First-principles data

hexagonal AuNa$_{2}$Sn$_{3}$ (P6$_{3}$/mmc) / r2SCAN / net moment 0.00 μB/atom
TiW2Re (Immm) / r2SCAN / net moment 0.00 μB/atom
tetragonal O$_{12}$Sr$_{4}$Ti$_{3}$Zr (I4mm) / HSE06 / net moment 0.00 μB/atom
orthorhombic Co$_{5}$Ta (Cmmm) / r2SCAN+rVV10 / net moment 1.07 μB/atom
trigonal AsSe$_{2}$ (P-3m1) / r2SCAN+rVV10 / net moment 0.00 μB/atom
orthorhombic Al$_{2}$NiSc (Cmcm) / r2SCAN / net moment 0.00 μB/atom
tetragonal AgGaTe$_{3}$Zn (I-42d) / r2SCAN / net moment 0.00 μB/atom
La4GeSbTe2 (P2/m) / PBEsol / net moment 0.00 μB/atom
SrLaTe2 (P-3m1) / r2SCAN+rVV10 / net moment 0.00 μB/atom
BaNb4O5F (P4/mmm) / r2SCAN / net moment 0.00 μB/atom
tetragonal Ru$_{3}$Si$_{2}$Zn (P4/mmm) / r2SCAN / net moment 0.00 μB/atom
Zr8C2N3 (C2/m) / r2SCAN / net moment 0.00 μB/atom